Computed values

With r²SCAN+U+rVV10, we obtain for KCu2HfBr8 [P-1] an average atomic basin volume of potassium from Bader analysis of 22.7 Å3, an average atomic basin volume of copper from Bader analysis of 14.9 Å3, an average atomic basin volume of hafnium from Bader analysis of 12.5 Å3 and an average atomic basin volume of bromine from Bader analysis of 36.2 Å3.
With r2SCAN, we obtain for Al<sub>3</sub>Ag<sub>5</sub> [Fmm2, #42] a C<sub>abs</sub>/V of a small sphere in water (400–700 nm) of 14 μm²/μm³ and a C<sub>abs</sub>/V of a small sphere in water (700–1350 nm) of 2.7 μm²/μm³.
With HSE06, we obtain for C<sub>4</sub>H<sub>4</sub>ClN<sub>3</sub> [P2<sub>1</sub>/c, #14] a calculated band gap of 4.6 eV.
With r2SCAN, we obtain for Ir<sub>2</sub>Rh<sub>9</sub>Co [P4/mmm, #123] an avg. Bader charge (Co) of 0.48 e, an avg. Bader charge (Rh) of -0.02 e and an avg. Bader charge (Ir) of -0.16 e.
With r²SCAN + spin-orbit coupling, we obtain for CoYSrO<sub>4</sub> [I4mm, #107] an E<sub>g</sub> (r2SCAN+SOC) of 0.61 eV.
With r2SCAN, we obtain for Al<sub>3</sub>CoZr<sub>3</sub>Ge<sub>2</sub> [P-62m, #189] a cell volume per atom of 17 Å^3/atom.
With r2SCAN, we obtain for Al<sub>8</sub>ScY<sub>3</sub> [P3m1, #156] a density of states at the Fermi level of 0.57 per eV per atom.
With HSE06, we obtain for manganese iron cyclotetraphosphate (MnFeP<sub>4</sub>O<sub>12</sub>) [C2/c, #15] a calculated band gap of 4.4 eV.